First-principles data

formula & space group & method & mean Bader basin volume V_Bader of Bi [Å^3] & mean Bader basin volume V_Bader of Zr [Å^3] & mean Bader basin volume V_Bader of Te [Å^3] \\
\hline
orthorhombic bismuth zirconium telluride BiZr4Te3 & Pmmn, orthorhombic & r²SCAN+rVV10 & 34.1 & 17.9 & 33.3 \\